Simulation summary

Task: estimate the optB88-vdW//rev-vdW-DF2 result for the surface reaction cyclo[CH2CH2CH2CHCH]* → cyclo[CH2CH2CHCHCH]* + H* on a CsCl-type RuSi(110) surface terminated by both Ru and Si (remark: not checked against measurements).
Answer: ΔE_rxn (species adsorbed separately) 0.46 eV

Task: estimate the r2SCAN+rVV10//rev-vdW-DF2 result for the reaction CH3C(O)O* + O* → CH2C(O)O* + OH* on Mo(321) (remark: not checked against measurements).
Answer: ΔE_rxn (species adsorbed separately) 0.40 eV

Q: What does optB88-vdW//r2SCAN+rVV10 give for the reaction Si(OH)(OtBu)3 → C12H27O4Si* + H* (by O-H scission, opening one of the surface's Si-O bonds; Si(OH)(OtBu)3 = tris(tert-butoxy)(hydroxy)silane) on a-SiO2 with an OH site density of 4.1 sites/nm² (A = 1.45 nm² per cell) (remark: not checked against measurements; one patch of a glass that a learned potential made; the slab has a lower form)?
A: The reaction energy before product desorption, relative to the separated reactants, with the surface annealed is -1.84 eV.

Task: estimate the RPBE//rev-vdW-DF2 result for the dissociation of adsorbed HCHO into adsorbed CH2 and O on Ir(211) (remark: not checked against measurements).
Answer: ΔE_rxn (species adsorbed separately) -0.66 eV

Task: estimate the RPBE//r2SCAN+rVV10 result for the etch step CCl4(g) → CCl3 (on 2 Ta) + Cl (on 1 Ta), where the CCl3 is held only through its Cl, with no bond from its C to the surface (CCl4 breaking its C-Cl bond) on bare cubic TaN(100), distorted (1.54 nm² cell) (remark: not checked against measurements; a far lower form of the product probably exists; its electronic state is in doubt; the ideal slab's distortion is peculiar to this cell).
Answer: energy of reaction, separated reactants to product -1.88 eV

Task: estimate the optB88-vdW//r2SCAN+rVV10 result for the reaction Hf(MeCp)2Me2 → Hf(MeCp)2Me* + Me* (Hf(MeCp)2Me2 = dimethylbis(methylcyclopentadienyl)hafnium) on a-Al2O3 with an OH site density of 7.2 sites/nm² (A = 2.22 nm² per cell) (remark: not checked against measurements; one patch of a glass that a learned potential made; the slab has a lower form).
Answer: reaction energy before product desorption, relative to the separated reactants, with the surface annealed -0.52 eV

Task: estimate the r2SCAN+rVV10//rev-vdW-DF2 result for the reaction C2H5* → CH3CH* + H* on Si-terminated IrSi(011) (axes b < a < c) (remark: not checked against measurements).
Answer: ΔE_rxn (species adsorbed separately) 0.34 eV

Task: estimate the r2SCAN+rVV10//rev-vdW-DF2 result for the dissociation of adsorbed WOBr3 into adsorbed WOBr2 and Br on W(110) (remark: this method puts whole depositions too far uphill; a bond is so stretched that an adsorbate may be little more than its pieces).
Answer: ΔE_rxn (species adsorbed separately) -0.46 eV

Q: What does RPBE//rev-vdW-DF2 give for dissociation of adsorbed SiH2CH3 into SiHCH3* and H* on Si-terminated t-WSi2(112) (tetragonal) (remark: not checked against measurements)?
A: The ΔE_rxn (species adsorbed separately) is -0.21 eV.

Q: What does r2SCAN on r2SCAN+rVV10 geometries give for the reaction Si-CH3 + H2O → Si-OH + CH4 of one molecule with one Si-CH3 bond in hydrogenated amorphous silicon carbide (SiC:H) with 42% H (modelled as Si40C44H60) (at one 1.88 Å bond picked for a low transition state, with the attacked Si bonded to 2 C and 2 Si, and the leaving C to 3 H and 1 Si at angles of 108°, 109° and 114° to the bond) (remark: the same calculation in r2SCAN+rVV10 missed its lab check on reaction energies; the glass is a bond-switching model)?
A: The net reaction energy (zero at infinitely separated molecule and glass, byproduct evolved as free gas, exothermic negative) is -1.37 eV.

Task: estimate the rev-vdW-DF2//r2SCAN+rVV10 result for the etch step HCl(g) → Cl (on 1 Ta) + H (on 1 C) (HCl breaking its H-Cl bond) on bare TaC(100) (1.29 nm² cell) (remark: not checked against measurements).
Answer: energy of reaction, separated reactants to product -1.22 eV

Task: estimate the optB88-vdW//r2SCAN+rVV10 result for the reaction [C4H11O3P]* + Ru(dmbd)(CO)3 → [C4H11O3P]Ru(dmbd)(CO)2* + CO (Ru(dmbd)(CO)3 = tricarbonyl(2,3-dimethylbutadiene)ruthenium) at a full inhibitor layer of butylphosphonic acid (bound by BuPO3H2 → PC4H10O3* + ½ H2; 5.7 per nm²), less one molecule per cell, on bare Ru(0001) (1.57 nm² cell) (remark: not checked against measurements; a spectator ligand has slipped on or left its metal; the reference layer relaxed to a lower form).
Answer: ΔE_r for forming the adsorbed products from the non-interacting reactants 2.03 eV and ΔE_rxn (separated reactants → separated products) 2.02 eV